First-principles data

Calculations on the neutral Sb vacancy (3-fold site) in Sb₃O₄Cl (P2/c) (relative to the pure elements, supercell of 32 atoms) with hybrid DFT (HSE06) (remark: doubtful: it includes the strain energy of another functional's geometry) yield a defect formation energy of 4.0 eV.
Calculations on YCuSb₂(100) (P4/nmm) (8.5 Å thick) with DFT (PBEsol) yield an E_surf of 0.9 J/m2.
With DFT (r2SCAN), we obtain for a neutral Pt-on-Mg antisite defect in MgPt₃ (Pm3̄m) (32-site supercell, μ_Pt at the Pt-rich limit) (remark: doubtful) a defect formation energy of 0.0 eV.
With AM05, we obtain for the neutral N vacancy (next to 1 Al, 2 Ga and 1 In) in InGa₃Al₂N₆ (P2) (relative to the pure elements, supercell of 24 atoms) (remark: doubtful: it includes the strain energy of another functional's geometry) a defect formation energy of 3.5 eV.
With OFR2, we obtain for I substituting for Te (site 2 of 7) in CdHg6Te7 (Cm) (1 in 21) (remark: doubtful: it includes the strain energy of another functional's geometry) a substitutional energy of -0.1 eV.
Calculations on Y₂CuAl₃(010) (Cm) (6.6 Å thick) with DFT (PBEsol) yield a work function Φ of 3.9 eV.
Calculations on Sn₃Ge₃Se₄Te₂ (Cm) with DFT (PBEsol) yield a computed electronic gap between occupied and empty levels of 0.124 eV.
Calculations on HfZrTa2Ge2 (I4mm) with hybrid DFT (HSE06) yield an electronic density of states near the Fermi level (within about 0.4 eV) of 0.353 states/eV per atom.